Calculated properties

Ga2Al4P3Sb3 (space group P-4m2), (001) plane strained biaxially by -3.6% by rMGGAC (remark: doubtful) → hole mass (harmonic mean over directions) 0.274 m_e
Bi3SbV4O16 (space group P2), (100) plane strained biaxially by -1.6% by PBEsol (remark: doubtful) → hole mass (harmonic mean over directions) 1.548 m_e
CsLuTe2 (space group P6_3/mmc) by r²SCAN+SOC → hole mass (harmonic mean over directions) 0.364 m_e
Sn2SeTe (space group Pmn2_1), under uniaxial strain of +0.8% in the [100] direction by r2SCAN → hole mass (harmonic mean over directions) 0.193 m_e
LiBaOH (space group P4/nmm) by PBEsol → hole mass (harmonic mean over directions) 0.903 m_e
alpha-TeO2, (001) plane strained biaxially by +3% by SCAN+rVV10 → hole mass (harmonic mean over directions) 3.942 m_e, median energy of the optical transitions 6.139 eV, energy relative to the unstrained cell 7.062 meV/atom, mean in-plane stress, positive in tension 2.723 GPa
Ge2S3Se, 2D form, with the lattice vectors of Sn2S3Se by r²SCAN-L → hole mass (harmonic mean over directions) 0.376 m_e
C16H4Cl4N4 (space group P-1), under an applied pressure of 2 GPa by LDA → hole mass (harmonic mean over directions) 1.455 m_e